Computed values

[transition-state theory with Eckart tunneling on PW6B95-D3(BJ)//ωB97X-D3(BJ)] ligand redistribution InCl₃(g) + SiH₂I₂(g) → InCl₂I(g) + SiH₂ClI(g) (remark: not checked against measurements): log₁₀[k∞(100 °C)/(cm³ molec⁻¹ s⁻¹)] = -17.6, log₁₀[k∞(200 °C)/(cm³ molec⁻¹ s⁻¹)] = -17.1, log₁₀[k∞(300 °C)/(cm³ molec⁻¹ s⁻¹)] = -16.7, log₁₀[k∞(400 °C)/(cm³ molec⁻¹ s⁻¹)] = -16.4
[transition-state theory with Eckart tunneling on ωB97M-V//ωB97X-D3(BJ)] ligand redistribution ScCl₃(g) + SiF₄(g) → ScCl₂F(g) + SiClF₃(g) (remark: not checked against measurements; part of the path wasn't followed, so the barrier may be higher): log₁₀[k∞(100 °C)/(cm³ molec⁻¹ s⁻¹)] = -15.0, log₁₀[k∞(200 °C)/(cm³ molec⁻¹ s⁻¹)] = -14.8, log₁₀[k∞(300 °C)/(cm³ molec⁻¹ s⁻¹)] = -14.7, log₁₀[k∞(400 °C)/(cm³ molec⁻¹ s⁻¹)] = -14.6
[transition-state theory with Eckart tunneling on ωB97M-V//ωB97X-D3(BJ)] gas-phase ligand exchange Ti(CH3)2Cp2 + AlCl3 → Ti(CH3)2CpCl + AlCpCl2 (remark: not checked against measurements; a lower saddle may exist): log₁₀[k∞(100 °C)/(cm³ molec⁻¹ s⁻¹)] = -18.5, log₁₀[k∞(200 °C)/(cm³ molec⁻¹ s⁻¹)] = -17.7, log₁₀[k∞(300 °C)/(cm³ molec⁻¹ s⁻¹)] = -17.2, log₁₀[k∞(400 °C)/(cm³ molec⁻¹ s⁻¹)] = -16.9
[transition-state theory with Eckart tunneling on CCSD(T)//ωB97X-D3(BJ)] gas-phase reaction IrClF₅ + HCl → IrCl₂F₄ + HF (remark: the same calculation in ωB97M-V missed its lab check on rates; one step's saddle wasn't found in DFT; strong spin-orbit coupling is left out; its basis overbinds saddles with such heavy atoms, so the barrier is probably too low): log₁₀[k∞(100 °C)/(cm³ molec⁻¹ s⁻¹)] = -21.3, log₁₀[k∞(200 °C)/(cm³ molec⁻¹ s⁻¹)] = -19.3, log₁₀[k∞(300 °C)/(cm³ molec⁻¹ s⁻¹)] = -18.0, log₁₀[k∞(400 °C)/(cm³ molec⁻¹ s⁻¹)] = -17.1
[transition-state theory with Eckart tunneling on r2SCAN-D4//ωB97X-D3(BJ)] gas-phase reaction Ta(OH)₂Br₃ + H₂O → Ta(OH)₃Br₂ + HBr (remark: the same calculation in ωB97M-V missed its lab check on rates; a lower saddle may exist): log₁₀[k∞(100 °C)/(cm³ molec⁻¹ s⁻¹)] = -12.8, log₁₀[k∞(200 °C)/(cm³ molec⁻¹ s⁻¹)] = -13.1, log₁₀[k∞(300 °C)/(cm³ molec⁻¹ s⁻¹)] = -13.3, log₁₀[k∞(400 °C)/(cm³ molec⁻¹ s⁻¹)] = -13.4
[transition-state theory with Eckart tunneling on PBE0-D3(BJ)//ωB97X-D3(BJ)] ligand redistribution TaH₂Br₃(g) + AlH₃(g) → TaH₃Br₂(g) + AlH₂Br(g) (remark: not checked against measurements; in ωB97M-V at 300 °C it's limited by collisions, so only an upper bound; overstated, as the saddle lies below the reactants; the pair may be trapped as a complex): log₁₀[k∞(100 °C)/(cm³ molec⁻¹ s⁻¹)] = -9.4, log₁₀[k∞(200 °C)/(cm³ molec⁻¹ s⁻¹)] = -9.3, log₁₀[k∞(300 °C)/(cm³ molec⁻¹ s⁻¹)] = -9.3, log₁₀[k∞(400 °C)/(cm³ molec⁻¹ s⁻¹)] = -9.3
[transition-state theory with Eckart tunneling on PBE0-D3(BJ)//ωB97X-D3(BJ)] the gas-phase protolysis Ru(MeCp)2 + HCOOH → Ru(HCOO)(MeCp) + MeCpH, MeCpH: 1-methylcyclopentadiene (remark: the same calculation in ωB97M-V missed its lab check on rates): log₁₀[k∞(100 °C)/(cm³ molec⁻¹ s⁻¹)] = -38.3, log₁₀[k∞(200 °C)/(cm³ molec⁻¹ s⁻¹)] = -33.1, log₁₀[k∞(300 °C)/(cm³ molec⁻¹ s⁻¹)] = -29.8, log₁₀[k∞(400 °C)/(cm³ molec⁻¹ s⁻¹)] = -27.4
[transition-state theory with Eckart tunneling on r2SCAN-D4//ωB97X-D3(BJ)] gas-phase ligand exchange SiH₃N(CH₃)₂ + H₂O₂ → SiH₂(N(CH₃)₂)(OOH) + H₂ (remark: the same calculation in ωB97M-V missed its lab check on rates): log₁₀[k∞(100 °C)/(cm³ molec⁻¹ s⁻¹)] = -29.3, log₁₀[k∞(200 °C)/(cm³ molec⁻¹ s⁻¹)] = -26.2, log₁₀[k∞(300 °C)/(cm³ molec⁻¹ s⁻¹)] = -24.2, log₁₀[k∞(400 °C)/(cm³ molec⁻¹ s⁻¹)] = -22.7
[transition-state theory with Eckart tunneling on CCSD(T)//ωB97X-D3(BJ)] gas-phase reaction SnCl₃I + HI → SnCl₂I₂ + HCl (remark: the same calculation in ωB97M-V missed its lab check on rates; its basis overbinds saddles with such heavy atoms, so the barrier is probably too low): log₁₀[k∞(100 °C)/(cm³ molec⁻¹ s⁻¹)] = -24.2, log₁₀[k∞(200 °C)/(cm³ molec⁻¹ s⁻¹)] = -21.9, log₁₀[k∞(300 °C)/(cm³ molec⁻¹ s⁻¹)] = -20.3, log₁₀[k∞(400 °C)/(cm³ molec⁻¹ s⁻¹)] = -19.2
[transition-state theory with Eckart tunneling on r2SCAN-D4//ωB97X-D3(BJ)] gas-phase reaction SiH(CH₃)₃ + CH₃SH → Si(CH₃)₃(SCH₃) + H₂ (remark: the same calculation in ωB97M-V missed its lab check on rates): log₁₀[k∞(100 °C)/(cm³ molec⁻¹ s⁻¹)] = -36.8, log₁₀[k∞(200 °C)/(cm³ molec⁻¹ s⁻¹)] = -32.0, log₁₀[k∞(300 °C)/(cm³ molec⁻¹ s⁻¹)] = -28.9, log₁₀[k∞(400 °C)/(cm³ molec⁻¹ s⁻¹)] = -26.6
[transition-state theory with Eckart tunneling on PBE0-D3(BJ)//ωB97X-D3(BJ) (ωB97X-V for some structures)] reaction ReCl₅(g) + Si₂H₆(g) → Re(SiH₃)Cl₄(g) + SiH₃Cl(g) (remark: not checked against measurements; a lower saddle may exist; part of the path wasn't followed, so the barrier may be higher; strong spin-orbit coupling is left out): log₁₀[k∞(100 °C)/(cm³ molec⁻¹ s⁻¹)] = -24.7, log₁₀[k∞(200 °C)/(cm³ molec⁻¹ s⁻¹)] = -22.6, log₁₀[k∞(300 °C)/(cm³ molec⁻¹ s⁻¹)] = -21.2, log₁₀[k∞(400 °C)/(cm³ molec⁻¹ s⁻¹)] = -20.2
[transition-state theory with Eckart tunneling on ωB97M-V//ωB97X-D3(BJ)] the gas-phase protolysis SnClI3 + HI → SnI4 + HCl (remark: this method missed its lab check on rates): log₁₀[k∞(100 °C)/(cm³ molec⁻¹ s⁻¹)] = -26.1, log₁₀[k∞(200 °C)/(cm³ molec⁻¹ s⁻¹)] = -23.5, log₁₀[k∞(300 °C)/(cm³ molec⁻¹ s⁻¹)] = -21.7, log₁₀[k∞(400 °C)/(cm³ molec⁻¹ s⁻¹)] = -20.4
[transition-state theory with Eckart tunneling on ωB97M-V//ωB97X-D3(BJ)] gas-phase reaction SiBr₂(OH)₂ + H₂O → SiBr(OH)₃ + HBr (remark: this method missed its lab check on rates; part of the path wasn't followed, so the barrier may be higher): log₁₀[k∞(100 °C)/(cm³ molec⁻¹ s⁻¹)] = -21.5, log₁₀[k∞(200 °C)/(cm³ molec⁻¹ s⁻¹)] = -20.0, log₁₀[k∞(300 °C)/(cm³ molec⁻¹ s⁻¹)] = -19.0, log₁₀[k∞(400 °C)/(cm³ molec⁻¹ s⁻¹)] = -18.3
[transition-state theory with Eckart tunneling on ωB97M-V//ωB97X-D3(BJ)] reaction MoOCl₃(g) + SiH₂Cl₂(g) → MoO(SiHCl₂)Cl₂(g) + HCl(g) (remark: not checked against measurements): log₁₀[k∞(100 °C)/(cm³ molec⁻¹ s⁻¹)] = -31.5, log₁₀[k∞(200 °C)/(cm³ molec⁻¹ s⁻¹)] = -28.0, log₁₀[k∞(300 °C)/(cm³ molec⁻¹ s⁻¹)] = -25.7, log₁₀[k∞(400 °C)/(cm³ molec⁻¹ s⁻¹)] = -24.1
[transition-state theory with Eckart tunneling on ωB97M-V//ωB97X-D3(BJ)] gas-phase reaction Ti(NH₂)Cl₃ + NH₃ → Ti(NH₂)₂Cl₂ + HCl (remark: this method missed its lab check on rates): log₁₀[k∞(100 °C)/(cm³ molec⁻¹ s⁻¹)] = -22.9, log₁₀[k∞(200 °C)/(cm³ molec⁻¹ s⁻¹)] = -21.0, log₁₀[k∞(300 °C)/(cm³ molec⁻¹ s⁻¹)] = -19.7, log₁₀[k∞(400 °C)/(cm³ molec⁻¹ s⁻¹)] = -18.8
[transition-state theory with Eckart tunneling on PW6B95-D3(BJ)//ωB97X-D3(BJ)] the gas-phase protolysis WF5I + HI → WF4I2 + HF (remark: the same calculation in ωB97M-V missed its lab check on rates; part of the path wasn't followed, so the barrier may be higher): log₁₀[k∞(100 °C)/(cm³ molec⁻¹ s⁻¹)] = -27.8, log₁₀[k∞(200 °C)/(cm³ molec⁻¹ s⁻¹)] = -24.8, log₁₀[k∞(300 °C)/(cm³ molec⁻¹ s⁻¹)] = -22.8, log₁₀[k∞(400 °C)/(cm³ molec⁻¹ s⁻¹)] = -21.4
[transition-state theory with Eckart tunneling on PBE0-D3(BJ)//ωB97X-D3(BJ)] gas-phase reaction Cu(Me-amd) + OH → Cu(CH₃NC(CH₂)NCH₃) + H₂O, Me-amd: N,N'-dimethylacetamidinate (remark: not checked against measurements; in ωB97M-V at 300 °C it's limited by collisions, so only an upper bound; overstated, as the saddle lies below the reactants; the pair may be trapped as a complex): log₁₀[k∞(100 °C)/(cm³ molec⁻¹ s⁻¹)] = -9.2, log₁₀[k∞(200 °C)/(cm³ molec⁻¹ s⁻¹)] = -9.2, log₁₀[k∞(300 °C)/(cm³ molec⁻¹ s⁻¹)] = -9.2, log₁₀[k∞(400 °C)/(cm³ molec⁻¹ s⁻¹)] = -9.2
[transition-state theory with Eckart tunneling on r2SCAN-D4//ωB97X-D3(BJ)] gas-phase reaction B(CH₃)₃ + HBr → BBr(CH₃)₂ + CH₄ (remark: the same calculation in ωB97M-V missed its lab check on rates): log₁₀[k∞(100 °C)/(cm³ molec⁻¹ s⁻¹)] = -20.7, log₁₀[k∞(200 °C)/(cm³ molec⁻¹ s⁻¹)] = -19.1, log₁₀[k∞(300 °C)/(cm³ molec⁻¹ s⁻¹)] = -18.1, log₁₀[k∞(400 °C)/(cm³ molec⁻¹ s⁻¹)] = -17.3
[transition-state theory with Eckart tunneling on ωB97M-V//ωB97X-D3(BJ)] gas-phase abstraction Ru(dmbd)(CO)3 + Br → Ru(CH3C(CH2)C(CH2)CH2)(CO)3 + HBr, dmbd: 2,3-dimethylbutadiene (remark: not checked against measurements): log₁₀[k∞(100 °C)/(cm³ molec⁻¹ s⁻¹)] = -16.7, log₁₀[k∞(200 °C)/(cm³ molec⁻¹ s⁻¹)] = -15.8, log₁₀[k∞(300 °C)/(cm³ molec⁻¹ s⁻¹)] = -15.1, log₁₀[k∞(400 °C)/(cm³ molec⁻¹ s⁻¹)] = -14.6
[transition-state theory with Eckart tunneling on ωB97M-V//ωB97X-D3(BJ)] gas-phase insertion WH2Cp2 + SiHCl → WH(SiH2Cl)Cp2 (remark: this method missed its lab check on rates; overstated, as the saddle lies below the reactants; may be far slower at low pressure): log₁₀[k∞(100 °C)/(cm³ molec⁻¹ s⁻¹)] = -12.6, log₁₀[k∞(200 °C)/(cm³ molec⁻¹ s⁻¹)] = -13.0, log₁₀[k∞(300 °C)/(cm³ molec⁻¹ s⁻¹)] = -13.3, log₁₀[k∞(400 °C)/(cm³ molec⁻¹ s⁻¹)] = -13.4
[transition-state theory with Eckart tunneling on r2SCAN-D4//ωB97X-D3(BJ)] ligand redistribution TiH₃Cl(g) + SiH₄(g) → TiH₄(g) + SiH₃Cl(g) (remark: not checked against measurements): log₁₀[k∞(100 °C)/(cm³ molec⁻¹ s⁻¹)] = -28.7, log₁₀[k∞(200 °C)/(cm³ molec⁻¹ s⁻¹)] = -24.6, log₁₀[k∞(300 °C)/(cm³ molec⁻¹ s⁻¹)] = -22.0, log₁₀[k∞(400 °C)/(cm³ molec⁻¹ s⁻¹)] = -20.2
[transition-state theory with Eckart tunneling on PBE0-D3(BJ)//ωB97X-D3(BJ)] gas-phase ligand exchange Hf(N(CH3)2)3Cp + BH3 → HfH(N(CH3)2)2Cp + BH2N(CH3)2 (remark: not checked against measurements; in ωB97M-V at 300 °C it's limited by collisions, so only an upper bound; overstated, as the saddle lies below the reactants): log₁₀[k∞(100 °C)/(cm³ molec⁻¹ s⁻¹)] = -9.2, log₁₀[k∞(200 °C)/(cm³ molec⁻¹ s⁻¹)] = -9.2, log₁₀[k∞(300 °C)/(cm³ molec⁻¹ s⁻¹)] = -9.1, log₁₀[k∞(400 °C)/(cm³ molec⁻¹ s⁻¹)] = -9.1
[transition-state theory with Eckart tunneling on PBE0-D3(BJ)//ωB97X-D3(BJ)] the gas-phase silylation ZnCl2 + Si2Cl6 → Zn(SiCl3)Cl + SiCl4 (remark: not checked against measurements): log₁₀[k∞(100 °C)/(cm³ molec⁻¹ s⁻¹)] = -34.2, log₁₀[k∞(200 °C)/(cm³ molec⁻¹ s⁻¹)] = -29.9, log₁₀[k∞(300 °C)/(cm³ molec⁻¹ s⁻¹)] = -27.1, log₁₀[k∞(400 °C)/(cm³ molec⁻¹ s⁻¹)] = -25.1
[transition-state theory with Eckart tunneling on ωB97M-V//ωB97X-D3(BJ)] gas-phase addition Mo((CH3)3CN)2Cl2 + BH3 → MoH(BH2NC(CH3)3)((CH3)3CN)Cl2 (remark: not checked against measurements; in ωB97M-V at 300 °C it's limited by collisions, so only an upper bound; overstated, as the saddle lies below the reactants; may be far slower at low pressure): log₁₀[k∞(100 °C)/(cm³ molec⁻¹ s⁻¹)] = -9.2, log₁₀[k∞(200 °C)/(cm³ molec⁻¹ s⁻¹)] = -9.2, log₁₀[k∞(300 °C)/(cm³ molec⁻¹ s⁻¹)] = -9.1, log₁₀[k∞(400 °C)/(cm³ molec⁻¹ s⁻¹)] = -9.1
[transition-state theory with Eckart tunneling on r2SCAN-D4//ωB97X-D3(BJ)] gas-phase reaction Ga(C₂H₅)₂Cl + HCl → Ga(C₂H₅)Cl₂ + C₂H₆ (remark: the same calculation in ωB97M-V missed its lab check on rates): log₁₀[k∞(100 °C)/(cm³ molec⁻¹ s⁻¹)] = -15.2, log₁₀[k∞(200 °C)/(cm³ molec⁻¹ s⁻¹)] = -14.8, log₁₀[k∞(300 °C)/(cm³ molec⁻¹ s⁻¹)] = -14.5, log₁₀[k∞(400 °C)/(cm³ molec⁻¹ s⁻¹)] = -14.3
[transition-state theory with Eckart tunneling on PW6B95-D3(BJ)//ωB97X-D3(BJ)] gas-phase reaction NbF₅ + CH₃CH₂OH → Nb(CH₃CH₂O)F₄ + HF (remark: the same calculation in ωB97M-V missed its lab check on rates; overstated, as the saddle lies below the reactants): log₁₀[k∞(100 °C)/(cm³ molec⁻¹ s⁻¹)] = -14.5, log₁₀[k∞(200 °C)/(cm³ molec⁻¹ s⁻¹)] = -14.5, log₁₀[k∞(300 °C)/(cm³ molec⁻¹ s⁻¹)] = -14.5, log₁₀[k∞(400 °C)/(cm³ molec⁻¹ s⁻¹)] = -14.5
[transition-state theory with Eckart tunneling on PW6B95-D3(BJ)//ωB97X-D3(BJ)] the gas-phase reaction MoCp2 + SiF(OH)(OSiH3)2 → MoH(OSiF(OSiH3)2)Cp2, second reactant: a molecular model of a silanol beside a fluoride; surface modeled: silica (remark: not checked against measurements; needs a change of spin, so may be far slower; another path, which needs no crossing of spins, may set the rate): log10 of the high-pressure-limit rate constant (cm³ molecule⁻¹ s⁻¹) for the singlet pathway at 100 °C = -18.6, log10 of the high-pressure-limit rate constant (cm³ molecule⁻¹ s⁻¹) for the singlet pathway at 200 °C = -18.4, log10 of the high-pressure-limit rate constant (cm³ molecule⁻¹ s⁻¹) for the singlet pathway at 300 °C = -18.2, log10 of the high-pressure-limit rate constant (cm³ molecule⁻¹ s⁻¹) for the singlet pathway at 400 °C = -18.0
[transition-state theory with Eckart tunneling on CCSD(T)//ωB97X-D3(BJ)] addition reaction OsO₄ + HBr → OsO₃(OH)Br in the gas phase (remark: not checked against measurements; may be far slower at low pressure; its basis overbinds saddles with such heavy atoms, so the barrier is probably too low): log₁₀[k∞(100 °C)/(cm³ molec⁻¹ s⁻¹)] = -24.1, log₁₀[k∞(200 °C)/(cm³ molec⁻¹ s⁻¹)] = -21.7, log₁₀[k∞(300 °C)/(cm³ molec⁻¹ s⁻¹)] = -20.0, log₁₀[k∞(400 °C)/(cm³ molec⁻¹ s⁻¹)] = -18.8
[transition-state theory with Eckart tunneling on ωB97M-V//ωB97X-D3(BJ)] gas-phase ligand exchange Cu(acac)2 + Si2H6 → CuH(acac) + CH3C(O)CHC(CH3)OSiH2SiH3, acac: acetylacetonate (remark: not checked against measurements; a lower saddle may exist): log₁₀[k∞(100 °C)/(cm³ molec⁻¹ s⁻¹)] = -26.5, log₁₀[k∞(200 °C)/(cm³ molec⁻¹ s⁻¹)] = -24.1, log₁₀[k∞(300 °C)/(cm³ molec⁻¹ s⁻¹)] = -22.5, log₁₀[k∞(400 °C)/(cm³ molec⁻¹ s⁻¹)] = -21.3
[transition-state theory with Eckart tunneling on CCSD(T)//ωB97X-D3(BJ)] gas-phase reaction WCl₅F + HF → WCl₄F₂ + HCl (remark: the same calculation in ωB97M-V missed its lab check on rates; its basis overbinds saddles with such heavy atoms, so the barrier is probably too low): log₁₀[k∞(100 °C)/(cm³ molec⁻¹ s⁻¹)] = -25.0, log₁₀[k∞(200 °C)/(cm³ molec⁻¹ s⁻¹)] = -22.5, log₁₀[k∞(300 °C)/(cm³ molec⁻¹ s⁻¹)] = -20.9, log₁₀[k∞(400 °C)/(cm³ molec⁻¹ s⁻¹)] = -19.7
[transition-state theory with Eckart tunneling on PW6B95-D3(BJ)//ωB97X-D3(BJ)] reaction Si(CH₃)₂(N(CH₃)₂)(OH)(g) + H₂O(g) → Si(CH₃)(N(CH₃)₂)(OH)₂(g) + CH₄(g) (remark: the same calculation in ωB97M-V missed its lab check on rates): log₁₀[k∞(100 °C)/(cm³ molec⁻¹ s⁻¹)] = -38.8, log₁₀[k∞(200 °C)/(cm³ molec⁻¹ s⁻¹)] = -33.9, log₁₀[k∞(300 °C)/(cm³ molec⁻¹ s⁻¹)] = -30.6, log₁₀[k∞(400 °C)/(cm³ molec⁻¹ s⁻¹)] = -28.2
[transition-state theory with Eckart tunneling on r2SCAN-D4//ωB97X-D3(BJ)] gas-phase abstraction by OH from Ir(EtCp)(CO)2, giving Ir(cyclo[C(CH₂CH₂)CHCHCHCH])(CO)₂ and H₂O (remark: not checked against measurements): log₁₀[k∞(100 °C)/(cm³ molec⁻¹ s⁻¹)] = -9.6, log₁₀[k∞(200 °C)/(cm³ molec⁻¹ s⁻¹)] = -10.2, log₁₀[k∞(300 °C)/(cm³ molec⁻¹ s⁻¹)] = -10.7, log₁₀[k∞(400 °C)/(cm³ molec⁻¹ s⁻¹)] = -11.0